DFT results

Calculations on an ordered monolayer of the thiol C12H23F3S (R-SH → RS* + H*, R = 12,12,12-trifluorododecyl, H* on a surface anion) on ZrO₂(1̄11) (monoclinic, clean surface) (2.25 molecules per nm², 1 per cell) with optB88-vdW on rev-vdW-DF2 geometries (remark: this kind of calculation missed its lab check; such changes were mostly too negative) yield a work function shift ΔΦ on coating (vacuum-level step, excluding band bending) of -0.33 eV.
With rev-vdW-DF2, we obtain for Pt(111): cyclo[C(CHO)CHCHCHCH]* → cyclo[C(CO)CHCHCHCH]* + H* a breaking C-H bond distance at the TS of 1.46 angstrom, a magnitude of the imaginary vibrational wavenumber at the saddle point, slab kept rigid of 629 cm⁻¹, a net charge on the adsorbate at the saddle point (Bader partitioning) of 0.07 e and a ZPVE correction to the forward barrier height of -0.13 eV.
With LAK ΔSCF on r²SCAN geometries, we obtain for the nearest metal to an H on metal at an O vacancy holding two H (charge 0) in amorphous In-Zn oxide (In:Zn = 2:1) (remark: not checked against measurements; a learned potential made the glass; some sites include a lasting rearrangement of the glass) a mean shift in Zn 2p core-electron binding energy (ΔCEBE) across 4 sites where the atom is zinc, measured from that element's average in the defect-free film of 0.14 eV, a minimum Zn 2p core-level binding-energy shift over 4 Zn sites (relative to the Zn mean in the defect-free film) of 0.05 eV, a highest Zn 2p core-level shift among 4 Zn sites, relative to the mean Zn 2p binding energy of the defect-free film of 0.28 eV and a site-to-site variation (1σ) in the Zn 2p core-level shift across the 4 sites where the atom in question is Zn of 0.11 eV.
With HISS, we obtain for a Cu-on-Ga substitution in GaAs (net spin 2 μB at charge 0 and 1 μB at charge -1) (remark: such values missed their lab check) a relaxation energy in charge state 0, from the equilibrium geometry of charge state -1 of 0.09 eV, a Huang–Rhys factor S for relaxation in charge state 0 from the geometry of charge state -1 of 5.9, an energy of the effective phonon mode at charge 0, 1D configuration coordinate for the 0/-1 transition of 14 meV, a relaxation energy in charge state -1, from the equilibrium geometry of charge state 0 of 0.11 eV, a Huang–Rhys factor S for relaxation in charge state -1 from the geometry of charge state 0 of 6.7 and an energy of the effective phonon mode at charge -1, 1D configuration coordinate for the 0/-1 transition of 15 meV.